r²SCAN+rVV10 run on massicot (lead(II) oxide), substitutional antimony on the lead site (SbPb), sublattice concentration 1/16 finished: substitution energy = 0.9 eV
SevenNet-0 (machine-learned potential) run on ordered Ge0.25Si0.75 (#156), substitutional indium on the silicon site (InSi) (site 8 of 12), sublattice concentration 1/48 finished: substitution energy = 0.8 eV
LDA run on CdI2-type magnesium chloride, substitutional gold on the magnesium site (AuMg), sublattice concentration 1/9 (remark: doubtful: it includes the strain energy of another functional's geometry) finished: substitution energy = 6.2 eV
SevenNet-0 (machine-learned potential) run on Sr6GaN5 (P63/mcm), C substituting for N (3-fold site), 1 in 10 finished: substitution energy = 2.6 eV
PET-OMat-S+D3(BJ) (machine-learned potential) run on InSb3Se2Te4 (P1), P substituting for Se (next to 1 In and 2 Sb), 1 in 6 finished: substitution energy = 1.2 eV
LDA run on B1 lanthanum monoselenide, substitutional nitrogen on the selenium site (NSe), sublattice concentration 1/16 finished: substitution energy = 1.5 eV
SevenNet-0 (machine-learned potential) run on HfZrN2 (P-6m2), F substituting for N, 1 in 18 finished: substitution energy = -0.1 eV
r²SCAN+rVV10 run on WMo3SeTe7 (P3m1), Cl substituting for Te (site 5 of 7), 1 in 28 finished: substitution energy = -0.2 eV
r²SCAN+D3(BJ) run on ordered Sn0.0625Ge0.9375 (#156), substitutional aluminum on the germanium site (AlGe) (site 5 of 15), sublattice concentration 1/45 (remark: doubtful: it includes the strain energy of another functional's geometry) finished: substitution energy = 0.2 eV
r2SCAN run on ordered Ge0.5Si2.5N4 (#82), substitutional boron on the silicon site (BSi) (site 2 of 2), sublattice concentration 1/20 (remark: doubtful: it includes the strain energy of another functional's geometry) finished: substitution energy = 3.3 eV
LDA run on ordered HgS0.5Te0.5 (#160), substitutional lithium on the mercury site (LiHg) (next to 3 S and 1 Te), sublattice concentration 1/14 finished: substitution energy = -1.6 eV
PET-OMat-S (machine-learned potential) run on ordered Ge0.7Si0.3 (#8), substitutional boron on the silicon site (BSi) (site 2 of 3), sublattice concentration 1/9 finished: substitution energy = 0.8 eV
MACE-MPA-0 (machine-learned potential) run on ZrZn4Sb2As2 (#123), substitutional hafnium on the zirconium site (HfZr), sublattice concentration 1/4 finished: substitution energy = 0.3 eV
MACE-MPA-0 (machine-learned potential) run on SnSi2O6 (C2), In substituting for Sn, 1 in 4 finished: substitution energy = 1.6 eV
r2SCAN run on TiMg2GeO6 (#146), substitutional indium on the titanium site (InTi), sublattice concentration 1/4 (remark: doubtful: it includes the strain energy of another functional's geometry) finished: substitution energy = 7.2 eV
rev-vdW-DF2 run on 1T-chromium ditelluride, substitutional selenium on the tellurium site (SeTe), sublattice concentration 1/18 finished: substitution energy = -0.4 eV
r2SCAN run on HfTi2TaSi8 (Pm), Pb substituting for Ti (site 2 of 2), 1 in 4 finished: substitution energy = 6.0 eV
r2SCAN run on Bi2SnMg (#160), substitutional antimony on the tin site (SbSn), sublattice concentration 1/7 (remark: doubtful: it includes the strain energy of another functional's geometry) finished: substitution energy = 0.3 eV
PET-OMat-S (machine-learned potential) run on Sn4As3 (#166), substitutional gallium on the tin site (GaSn) (3-fold site), sublattice concentration 1/16 finished: substitution energy = 0.2 eV
r²SCAN+rVV10+SOC run on ordered YSc0.5Ga0.5N2 (#160), substitutional lead on the gallium site (PbGa), sublattice concentration 1/4 (remark: doubtful: it includes the strain energy of another functional's geometry) finished: substitution energy = 3.0 eV
PET-OMAD-S (machine-learned potential) run on YB2C2 (P4/mbm), Ti substituting for Y, 1 in 8 finished: substitution energy = 2.2 eV
PET-OMat-S (machine-learned potential) run on ordered AlSb0.5As0.5 (#115), substitutional germanium on the arsenic site (GeAs), sublattice concentration 1/8 finished: substitution energy = 1.3 eV
PET-MAD-S 1.6 (machine-learned potential) run on W2MoGe2Si4 (Fmm2), Ti substituting for W (next to 2 Ge and 8 Si), 1 in 6 finished: substitution energy = -0.5 eV
WC run on Cd6SSe5 (P3m1), As substituting for Se (site 3 of 5), 1 in 15 (remark: doubtful: it includes the strain energy of another functional's geometry) finished: substitution energy = 2.0 eV
optB86b-vdW run on CaSb2 (P21/m), Ge substituting for Sb (6-fold site), 1 in 16 (remark: doubtful: it includes the strain energy of another functional's geometry) finished: substitution energy = 0.3 eV
PET-OMAD-S (machine-learned potential) run on Mo3NbC2N2 (#156), substitutional phosphorus on the carbon site (PC) (next to 6 Mo), sublattice concentration 1/8 finished: substitution energy = 0.1 eV
PBEsol run on potassium zirconate (#62), substitutional barium on the potassium site (BaK), sublattice concentration 1/8 finished: substitution energy = 0.2 eV
PBEsol run on ZrTiP2Cl2, Bi substituting for Ti in a sheet, 1 in 6 finished: substitution energy = 2.9 eV
rev-vdW-DF2 run on Pb3SnTe4 (#160), substitutional lithium on the tin site (LiSn), sublattice concentration 1/4 (remark: doubtful: it includes the strain energy of another functional's geometry) finished: substitution energy = -0.4 eV
PBE run on Al3Pd4Ge (#146), substitutional antimony on the germanium site (SbGe), sublattice concentration 1/4 finished: substitution energy = 0.9 eV
PBE+D3 run on sodium chloride, substitutional bromine on the chlorine site (BrCl), sublattice concentration 1/16 (remark: doubtful: it includes the strain energy of another functional's geometry) finished: substitution energy = 0.4 eV
PBEsol run on ordered CdS0.75Te0.25 (#166), substitutional aluminum on the cadmium site (AlCd) (next to 6 S), sublattice concentration 1/16 finished: substitution energy = -0.6 eV